First-principles data

orthorhombic SmNiSi2 [Cmcm] | r2SCAN | elastic stiffness constant C11 196 GPa | elastic stiffness constant C12 92.1 GPa | elastic stiffness constant C13 66.9 GPa | elastic stiffness constant C22 206 GPa | elastic stiffness constant C23 98.9 GPa | elastic stiffness constant C33 230 GPa
tetragonal Mg5CuAg4 [P4/mmm] | r2SCAN | interband imaginary permittivity ε″ at 3 eV 3.9 | interband imaginary permittivity ε″ at 5 eV 2.4
Sr2Ca2Ni3C5 [C2/m] | r2SCAN | E_form -0.24 eV per atom
K3Y2ScS6 [C2/m] | r2SCAN+rVV10 | mean K Bader volume 20.4 Å³ | mean Y Bader volume 14.4 Å³ | mean Sc Bader volume 10.5 Å³ | mean S Bader volume 32.4 Å³
orthorhombic CsNa2BS3 [Pmmn] | r2SCAN + spin-orbit coupling | hole-band spin splitting 0.00 meV | valence-band linear Rashba/Dresselhaus spin-splitting coefficient 0.00 eV Å | spin splitting of the conduction band 0.00 meV | linear spin-splitting coefficient of the conduction band 0.00 eV Å
monoclinic MgSO4·H2O [C2/c] | GW (G₀W₀@r2SCAN) | computed electronic band gap 9.62 eV
monoclinic BaCaP4O12 [P21/c] | r2SCAN | E_form -2.73 eV per atom
triclinic C6H10Cu4I4N8S2 [P-1] | r2SCAN+rVV10 | elastic stiffness constant C45 1.1 GPa | elastic stiffness constant C46 -0.8 GPa | elastic stiffness constant C56 2.3 GPa